First-principles data

r²SCAN gives Hf2Zr2Mn6InGa (space group P-3m1, trigonal) a maximum local moment m_max of 3.50 Bohr magnetons, a μ_0M_s of 0.00 T, an unsigned degree of spin polarisation at E_F of 0.00 % and an energy by which FM order is favored over the best competing order of -21.7 meV per magnetic atom.

r2SCAN+U gives Rh2O3(II)-type diiron trioxide a maximum local moment m_max of 3.90 Bohr magnetons, a μ_0M_s of 0.00 T and an energy by which FM order is favored over the best competing order of -215 meV per magnetic atom. When Fe2O3 (α, R-3c) is measured, the ordered moment is 4.9 μB (for Fe, 4.2 K). When Fe2O3 (γ, cubic spinel structure, Fd-3m) is measured, the saturation magnetisation is 0.503 T (powder).

r2SCAN+rVV10 predicts that FeScAlCrTe6 (space group P21/m, monoclinic) has a maximum local moment m_max of 3.38 Bohr magnetons, a μ_0M_s of 0.00 T and an energy by which FM order is favored over the best competing order of -172 meV per magnetic atom.

r²SCAN predicts that FeCo3Rh4Si4 (space group Pm, monoclinic) has a maximum local moment m_max of 2.67 Bohr magnetons, a μ_0M_s of 0.53 T, an unsigned degree of spin polarisation at E_F of 50 % and an energy by which FM order is favored over the best competing order of 10 meV per magnetic atom.

r²SCAN gives Li2AgF6 (space group P42/mnm, tetragonal) a maximum local moment m_max of 0.39 Bohr magnetons, a μ_0M_s of 0.00 T and an energy by which FM order is favored over the best competing order of -26 meV per magnetic atom.

r²SCAN gives NbFe2Rh3 (space group Cmmm, orthorhombic) (remark: the magnetic order is undecided) a maximum local moment m_max of 3.00 Bohr magnetons, a μ_0M_s of 0.77 T, an unsigned degree of spin polarisation at E_F of 22 % and an energy by which FM order is favored over the best competing order of 0.0 meV per magnetic atom.

r²SCAN predicts that PdRuMoO6 (space group P312, trigonal) has a maximum local moment m_max of 0.80 Bohr magnetons, a μ_0M_s of 0.00 T and an unsigned degree of spin polarisation at E_F of 100 %.

r²SCAN gives Li4Fe4CoAs5 (space group P4/n, tetragonal) (remark: the magnetic order is undecided) a maximum local moment m_max of 2.77 Bohr magnetons, a μ_0M_s of 0.00 T and an unsigned degree of spin polarisation at E_F of 0.00 %.

r2SCAN+U predicts that SrFeSiO4 (space group P1) has a maximum local moment m_max of 3.39 Bohr magnetons, a μ_0M_s of 0.00 T and an energy by which FM order is favored over the best competing order of -3 meV per magnetic atom.

r2SCAN+U predicts that CuCo2FeO5 (space group P21/m, monoclinic) has a maximum local moment m_max of 3.98 Bohr magnetons, a μ_0M_s of 0.00 T and an energy by which FM order is favored over the best competing order of -153 meV per magnetic atom.

r2SCAN+rVV10 gives NbMoMn3P5 (space group Pmc21, orthorhombic) (remark: the magnetic order is undecided) a maximum local moment m_max of 3.16 Bohr magnetons, a μ_0M_s of 0.00 T, an unsigned degree of spin polarisation at E_F of 0.00 % and an energy by which FM order is favored over the best competing order of -2 meV per magnetic atom.

HSE gives NiCm2HfAs2F4 (space group P3m1, trigonal) (remark: the magnetic order is undecided) a maximum local moment m_max of 6.48 Bohr magnetons, a μ_0M_s of 0.00 T and an energy by which FM order is favored over the best competing order of 0.0 meV per magnetic atom.

r2SCAN+rVV10 predicts that TaVSbTe6 (space group P-1) (remark: the magnetic order is undecided) has a maximum local moment m_max of 2.00 Bohr magnetons, a μ_0M_s of 0.09 T, an unsigned degree of spin polarisation at E_F of 2 % and an energy by which FM order is favored over the best competing order of 2 meV per magnetic atom.

r2SCAN+rVV10 predicts that GaCrGeS5 (space group Pnma, orthorhombic) (remark: the magnetic order is undecided) has a maximum local moment m_max of 2.75 Bohr magnetons, a μ_0M_s of 0.20 T and an energy by which FM order is favored over the best competing order of 0.0 meV per magnetic atom.

HSE gives VSi2O6 (space group C2/c) (remark: the magnetic order is undecided) a maximum local moment m_max of 0.75 Bohr magnetons, a μ_0M_s of 0.00 T and an energy by which FM order is favored over the best competing order of 0.0 meV per magnetic atom.

r²SCAN gives La3O4 (space group Pnma) a maximum local moment m_max of 0.06 Bohr magnetons and a μ_0M_s of 0.00 T.

r²SCAN predicts that Ti2FeN (space group P4/nmm, tetragonal) (remark: the magnetic order is undecided) has a maximum local moment m_max of 2.52 Bohr magnetons, a μ_0M_s of 0.05 T, an unsigned degree of spin polarisation at E_F of 1 % and an energy by which FM order is favored over the best competing order of -3 meV per magnetic atom.

r²SCAN predicts that Ba3YN3 (space group C2/m, monoclinic) (remark: the magnetic order is undecided) has a maximum local moment m_max of 0.05 Bohr magnetons, a μ_0M_s of 0.01 T and an unsigned degree of spin polarisation at E_F of 4 %.

r²SCAN gives Zr2Cr3Si5 (space group Ibam, orthorhombic) (remark: the magnetic order is undecided) a maximum local moment m_max of 1.56 Bohr magnetons, a μ_0M_s of 0.00 T, an unsigned degree of spin polarisation at E_F of 0.00 % and an energy by which FM order is favored over the best competing order of -17 meV per magnetic atom.

r²SCAN predicts that Co5NiGe3 (space group Pnma, orthorhombic) (remark: the magnetic order is undecided) has a maximum local moment m_max of 1.26 Bohr magnetons, a μ_0M_s of 0.53 T, an unsigned degree of spin polarisation at E_F of 26 % and an energy by which FM order is favored over the best competing order of 2 meV per magnetic atom.

r2SCAN+rVV10 predicts that Fe4S3 (space group P63, hexagonal) has a maximum local moment m_max of 2.95 Bohr magnetons, a μ_0M_s of 0.00 T and an energy by which FM order is favored over the best competing order of -100 meV per magnetic atom.

r2SCAN+U gives copper(II) gallate (CuGa2O4) (space group Imma, orthorhombic) (remark: the magnetic order is undecided) a maximum local moment m_max of 0.70 Bohr magnetons, a μ_0M_s of 0.05 T and an energy by which FM order is favored over the best competing order of -12 meV per magnetic atom.

HSE predicts that Cs4BiCu6SbF22 (space group Cm) (remark: the magnetic order is undecided) has a maximum local moment m_max of 0.83 Bohr magnetons, a μ_0M_s of 0.04 T and an energy by which FM order is favored over the best competing order of -20 meV per magnetic atom.

r²SCAN predicts that ZrWO4 (space group P2/c, monoclinic) has a maximum local moment m_max of 0.77 Bohr magnetons, a μ_0M_s of 0.00 T and an energy by which FM order is favored over the best competing order of -6 meV per magnetic atom.